r2SCAN run on monoclinic NbW4Mo2 in Cm, No. 8, -1.5% biaxial strain in the (001) plane finished: density of states within about 0.2 eV of the Fermi level = 0.390 states/eV per atom, energy relative to the unstrained cell = 11.20 meV/atom, mean in-plane stress, positive in tension = -7.231 GPa
PET-OMat-S (machine-learned potential) run on trigonal Ta2W3Co4 in P-3m1, No. 164 finished: formation energy = 0.1 eV/atom
r2SCAN run on tetragonal BeAg2F4 in I-42m, No. 121 finished: lattice constant a = 5.886 Å, lattice constant c = 5.550 Å, density = 5.194 g/cm³, mean distance to the nearest neighbour = 1.799 Å
r2SCAN run on monoclinic Na5AuCl4 in C2/m, No. 12 finished: computed smallest direct gap = 3.208 eV